Task: estimate the HSE06 on r2SCAN geometries result for an O atom (bonded to 2 In and 2 Zn; 3.88 Å from the defect) at an O vacancy (charge +2; the missing O was bonded to 1 In and 3 Zn; nearest metals Zn at 2.0 Å, In at 2.3 Å, Zn at 2.4 Å, Zn at 2.5 Å and In at 3.6 Å) in amorphous phase of In-Ga-Zn-O with 5:1:6 cation stoichiometry (remark: such values missed their lab check; a learned potential made the glass).
Answer: electric quadrupole coupling constant C_Q of the O-17 nucleus -3.23 MHz

Q: What does B2GP-PLYP-D3(BJ)//ωB97X-D3(BJ) give for the gas-phase dissociative electron attachment e⁻ + In(iPr-fmd)2 → In(iPr-fmd) + iPr-fmd⁻ (iPr-fmd: N,N'-diisopropylformamidinato) (remark: not checked against measurements)?
A: The 0 K thermochemical limit for the reaction is -0.43 eV.

Task: estimate the scalar-relativistic MP2 result for an isolated neutral Na–Hg atom pair (CM-frame energies, classical scattering off the repulsive wall of the lowest electronic state found) (remark: not checked against measurements).
Answer: diffusion cross section at 100 eV 3.93 Å², diffusion cross section at 300 eV 2.34 Å² and diffusion cross section at 1000 eV 1.19 Å²

Q: What does RPBE give for MgO [Fm-3m, No. 225] (shear plane (110), shear direction [001], remaining stresses zero)?
A: The shear force per unit deformed area at 1.4% shear strain is 1.94 GPa, the shear force per unit deformed area at 3.5% shear strain is 4.84 GPa, the shear force per unit deformed area at 7% shear strain is 9.66 GPa, the shear force per unit deformed area at 10.5% shear strain is 14.4 GPa, the shear force per unit deformed area at 14% shear strain is 19.2 GPa and the shear force per unit deformed area at 17.5% shear strain is 23.8 GPa.